Computed values

formula & case & theory & remark & result \\
\hline
CCl$_{4}$ bound to hydroxylated α-Al$_{2}$O$_{3}$(0001), areal density of bridging OH 15.3/nm² & coverage 0.73 per nm², intact & HSE06-D3//r2SCAN+rVV10 & not checked against measurements & adsorption energy, negative when adsorption is favourable -0.49 eV \\
MoCl$_{5}$ adsorbed on α-cristobalite SiO$_{2}$(101) with a mixed termination of 2.4 trimethylsiloxy and 2.4 OH nm⁻² & coverage 0.61 per nm², intact & r2SCAN+rVV10 & not checked against measurements; distant slab atoms move, so it may depend on the cell's size; one of several forms of this termination & adsorption energy, negative when adsorption is favourable -0.81 eV \\
HfBr$_{4}$ adsorption complex on OH-covered amorphous HfO$_{2}$, with 6.7 OH groups/nm² & coverage 0.84 per nm², intact & RPBE-D3//r2SCAN+rVV10 & not checked against measurements; one small patch, and a learned potential made the glass & adsorption energy, negative when adsorption is favourable -2.28 eV \\
MoCl$_{4}$ on Mo(110) with 5.3 preadsorbed H atoms per nm² & 1.12 nm² cell & r2SCAN+rVV10//rev-vdW-DF2 & the same calculation in rev-vdW-DF2 missed its lab check on clean surfaces; it may split as it lands & surface binding energy of the adsorbate, E$_{b}$ (negative if bound) -5.87 eV \\
Hf(NEt2)4 adsorbed on β-Si3N4(0001) with 6.0 NH2 and 6.0 NH per nm² & coverage 0.67 per nm², intact & ωB97M-V//r2SCAN+rVV10 & not checked against measurements & adsorption energy, negative when adsorption is favourable -1.10 eV \\
SiO on Ru(0001) with 15.7 preadsorbed Si atoms per nm² & 1.02 nm² cell & optB88-vdW//rev-vdW-DF2 & the same calculation in rev-vdW-DF2 missed its lab check on clean surfaces; the layer is metastable & surface binding energy of the adsorbate, E$_{b}$ (negative if bound) -2.62 eV; ΔΔE_ads vs. clean surface (positive = weaker binding) 0.06 eV \\
TiCl$_{4}$ on bare C-type (bixbyite) Y$_{2}$O$_{3}$(111) & coverage 0.52 per nm², intact & RPA+rSE@PBEsol//r2SCAN+rVV10 & not checked against measurements; at best metastable, as a reacted form is lower in r2SCAN+rVV10 & adsorption energy, negative when adsorption is favourable -3.60 eV \\
clean TiN(100) with adsorbed HBr & coverage 0.86 per nm², intact & vdW-DF2 & the same calculation in r2SCAN+rVV10 missed its lab check; the program warned about an electronic state; at best metastable, as a reacted form is lower in r2SCAN+rVV10 & adsorption energy, negative when adsorption is favourable -0.24 eV \\
N adatom on clean AlN(10$\bar{1}$0) & coverage 1.08 per nm² & ωB97M-V//r2SCAN+rVV10 & not checked against measurements & adsorption energy, negative when adsorption is favourable -2.46 eV; adsorption energy relative to ½ N$_{2}$ 2.55 eV \\
Al(dmap)Cl2 adsorbed on Al-terminated θ-CuAl2(001) & dmap: 1-dimethylamino-2-propoxide & optB88-vdW//rev-vdW-DF2 & the same calculation in rev-vdW-DF2 missed its lab check & surface binding energy of the adsorbate, E$_{b}$ (negative if bound) -1.97 eV; formation energy (against Al(s), CH4(g), H2O(g), NH3(g), HCl(g) and H2(g)) -1.84 eV \\
NH3 adsorbed on Si(111), with one H on each top Si atom & coverage 0.87 per nm², intact & rev-vdW-DF2//r2SCAN+rVV10 & not checked against measurements & adsorption energy, negative when adsorption is favourable -0.12 eV \\
adsorbed CH$_{3}$I on Si-terminated NiSi$_{2}$(111) & - & r2SCAN+rVV10//rev-vdW-DF2 & the same calculation in rev-vdW-DF2 missed its lab check & surface binding energy of the adsorbate, E$_{b}$ (negative if bound) -0.40 eV; ΔE$_{f}$ (vs. CH$_{4}$(g), HI(g), H$_{2}$(g)) 0.33 eV \\
adsorbed SiF$_{3}$N(CH$_{3}$)$_{2}$ on Si-terminated Mo$_{3}$Si(110) & - & RPBE//rev-vdW-DF2 & the same calculation in rev-vdW-DF2 missed its lab check & surface binding energy of the adsorbate, E$_{b}$ (negative if bound) 0.38 eV; formation energy relative to CH$_{4}$(g), NH$_{3}$(g), SiH$_{4}$(g), HF(g) and H$_{2}$(g) -1.27 eV \\